(0001)-oriented rhombohedral Rh2La4Br3 surface (R-3m) by r2SCAN+D4 -> surface energy 0.08 J m⁻²
Zn3BeS4 (I-42m), wavelength: 355, thickness: 2000, diameter: 50, bias: 3, gap: HSE06, bands: semilocal by HSE06, without spin-orbit coupling -> calculated energy gap of the photodiode's absorbing layer 4.01 eV
trigonal GaGeO3 (P-31m) by DFT-r2SCAN -> maximum directional lattice thermal conductivity at room temperature from the Boltzmann transport equation with r2SCAN 29.98 W/mK
Sr2Ti2As2OF2 (I4/mmm), (103) surface by DFT-r2SCAN -> surface energy 0.89 J m⁻²
cubic Cu3Ir (Pm-3m) by DFT-r2SCAN -> enthalpy of formation 0.10 eV per atom
orthorhombic SnZnMgO4 (Imma) by r2SCANh -> calculated E_g (direct) 3.78 eV, calculated E_g^SOC 3.78 eV, calculated density 5.69 g/cm3, energy above the convex hull of competing phases -9 meV/atom
double perovskite ErBa2SbO6, wavelength: 420 by HSE06 with independent particles, at long wavelengths -> static refractive index (HSE06, independent-particle approximation) 1.903, zero-frequency IPA birefringence from the HSE06 band structure 0.000
hexagonal ordered Mo2Ga0.5Al0.5C (P-6m2) by DFT-r2SCAN -> K_0 202 GPa